First-principles data

When electrons in Sn4TeSe2S (P2/m) is calculated with r²SCAN+SOC (remark: The undoped crystal's own electrons and holes change the coefficient by 10 μV/K or more up to 10²⁰ per cm³ at 300 K, up to 10²⁰ at 600 K and up to 10²⁰ at 900 K, and the second set's often at heavier doping and lower temperature too. Those values, of which some even have their sign reversed, hang on the overlap, and on giving electrons and holes the same relaxation time. r2SCAN can close a real gap. HSE06 gives these bands no gap), the maximum power factor per unit relaxation time (PF/τ) at 300 K is 6.9 ×10¹⁰ W/(m K² s), the maximum power factor per unit relaxation time (PF/τ) at 600 K is 27 ×10¹⁰ W/(m K² s) and the maximum power factor per unit relaxation time (PF/τ) at 900 K is 59 ×10¹⁰ W/(m K² s). We ran r²SCAN+SOC on holes in KYS2 (R-3m) and found that its thermopower at 300 K for a doping level of 1e+18 cm⁻³ is 523 μV K⁻¹, its thermopower at 300 K for a doping level of 1e+19 cm⁻³ is 330 μV K⁻¹, its thermopower at 300 K for a doping level of 1e+20 cm⁻³ is 170 μV K⁻¹ and its thermopower at 300 K for a doping level of 1e+21 cm⁻³ is 51 μV K⁻¹.